DFT results

cubic CsF3V, neutral Cs monovacancy (v_Cs), 40-atom cell | r2SCAN meta-GGA | mean radial shift ⟨Δr⟩ of the defect's first neighbours (negative if inward): 0.009 Å | max. displacement of host atoms: 0.051 Å
MoSe2Te4W2 (#187), neutral W-on-Te antisite defect (WTe) (site 2 of 2), 36-atom cell | r2SCAN+rVV10 | mean radial shift ⟨Δr⟩ of the defect's first neighbours (negative if inward): -0.311 Å | max. displacement of host atoms: 0.312 Å
TaW5Mo2 (I4/mmm), neutral Mo-on-Ta antisite, 32-atom cell | r2SCAN meta-GGA | mean radial shift ⟨Δr⟩ of the defect's first neighbours (negative if inward): -0.022 Å | max. displacement of host atoms: 0.022 Å
Bi2MnTe4 (#2), neutral Bi monovacancy (VBi) (7-fold site), 28-atom cell | r2SCAN meta-GGA (remark: not the ground state) | mean radial shift ⟨Δr⟩ of the defect's first neighbours (negative if inward): 0.016 Å | max. displacement of host atoms: 0.370 Å
GaIn5S8 (#82), neutral S monovacancy (VS) (next to 1 Ga and 3 In), 28-atom cell | r2SCAN meta-GGA | mean radial shift ⟨Δr⟩ of the defect's first neighbours (negative if inward): -0.424 Å | max. displacement of host atoms: 1.030 Å
Al2Ga3InN6 (#3), neutral N monovacancy (VN) (next to 1 Al, 2 Ga and 1 In), 24-atom cell | r2SCAN meta-GGA | mean radial shift ⟨Δr⟩ of the defect's first neighbours (negative if inward): -0.031 Å | max. displacement of host atoms: 0.388 Å
Sc2GaAl2N5 (Imm2), neutral Al-on-Sc antisite (site 1 of 2), 50-atom cell | HSE06 hybrid DFT | mean radial shift ⟨Δr⟩ of the defect's first neighbours (negative if inward): -0.149 Å | max. displacement of host atoms: 0.153 Å
Ag2MnSbSe4 (#31), neutral Ag monovacancy (VAg), 32-atom cell | r2SCAN meta-GGA | mean radial shift ⟨Δr⟩ of the defect's first neighbours (negative if inward): -0.182 Å | max. displacement of host atoms: 0.369 Å
Ga4InPSb4 (#160), neutral In-on-Sb antisite defect (InSb) (site 2 of 4), 30-atom cell | r2SCAN meta-GGA | mean radial shift ⟨Δr⟩ of the defect's first neighbours (negative if inward): -0.033 Å | max. displacement of host atoms: 0.050 Å
Rb2SnTe4Zn2 (#2), neutral Zn monovacancy (VZn), 27-atom cell | GGA-PBEsol | mean radial shift ⟨Δr⟩ of the defect's first neighbours (negative if inward): 0.117 Å | max. displacement of host atoms: 0.209 Å
CCl6SeSr6 (#123), neutral C-on-Cl antisite defect (CCl) (site 1 of 3), 28-atom cell | r2SCAN meta-GGA | mean radial shift ⟨Δr⟩ of the defect's first neighbours (negative if inward): -0.239 Å | max. displacement of host atoms: 0.548 Å
RhRuSi2Sr2 (#115), neutral Rh-on-Si antisite defect (RhSi), 24-atom cell | GGA-PBEsol | mean radial shift ⟨Δr⟩ of the defect's first neighbours (negative if inward): -0.029 Å | max. displacement of host atoms: 0.090 Å
C3Ga2Hf5 (#12), neutral Ga monovacancy (VGa), 30-atom cell | r2SCAN meta-GGA | mean radial shift ⟨Δr⟩ of the defect's first neighbours (negative if inward): -0.003 Å | max. displacement of host atoms: 0.065 Å
SSb4Se3Te2 (#8), neutral Se monovacancy (VSe) (site 3 of 3), 30-atom cell | HSE06+D3 | mean radial shift ⟨Δr⟩ of the defect's first neighbours (negative if inward): -0.134 Å | max. displacement of host atoms: 0.504 Å
Cd2SeTe5Zn4 (#156), neutral Cd monovacancy (VCd) (site 1 of 2), 36-atom cell | r2SCAN meta-GGA | mean radial shift ⟨Δr⟩ of the defect's first neighbours (negative if inward): -0.302 Å | max. displacement of host atoms: 0.336 Å
GaIn2P3 (#8), neutral Ga monovacancy (VGa) (site 1 of 2), 36-atom cell | r2SCAN meta-GGA | mean radial shift ⟨Δr⟩ of the defect's first neighbours (negative if inward): -0.031 Å | max. displacement of host atoms: 0.106 Å
hexagonal LaBr3 (P63/m), neutral La vacancy, 24-atom cell | r2SCAN meta-GGA | mean radial shift ⟨Δr⟩ of the defect's first neighbours (negative if inward): 0.074 Å | max. displacement of host atoms: 0.212 Å
PtSbSi (#61), neutral Pt-on-Si antisite defect (PtSi), 24-atom cell | r2SCAN meta-GGA | mean radial shift ⟨Δr⟩ of the defect's first neighbours (negative if inward): 0.132 Å | max. displacement of host atoms: 0.265 Å
K2LiSb (#63), neutral Sb monovacancy (VSb), 32-atom cell | r2SCAN meta-GGA | mean radial shift ⟨Δr⟩ of the defect's first neighbours (negative if inward): 0.069 Å | max. displacement of host atoms: 0.145 Å
In2RhY6 (#189), neutral Y monovacancy (VY) (13-fold site), 27-atom cell | r2SCAN meta-GGA | mean radial shift ⟨Δr⟩ of the defect's first neighbours (negative if inward): 0.019 Å | max. displacement of host atoms: 0.390 Å
Co4NbZr (#216), neutral Nb monovacancy (VNb), 24-atom cell | r2SCAN meta-GGA | mean radial shift ⟨Δr⟩ of the defect's first neighbours (negative if inward): -0.014 Å | max. displacement of host atoms: 0.523 Å
HfP4Zr3 (#156), neutral P monovacancy (VP) (site 4 of 4), 32-atom cell | r2SCAN meta-GGA | mean radial shift ⟨Δr⟩ of the defect's first neighbours (negative if inward): 0.025 Å | max. displacement of host atoms: 0.069 Å
MgCd5Te6 (P2), neutral Cd-on-Te antisite (next to 4 Cd), 24-atom cell | r2SCAN meta-GGA | mean radial shift ⟨Δr⟩ of the defect's first neighbours (negative if inward): -0.107 Å | max. displacement of host atoms: 0.989 Å
Al5CuMn4 (#123), neutral Mn monovacancy (VMn) (site 2 of 2), 40-atom cell | r2SCAN meta-GGA | mean radial shift ⟨Δr⟩ of the defect's first neighbours (negative if inward): -0.007 Å | max. displacement of host atoms: 0.051 Å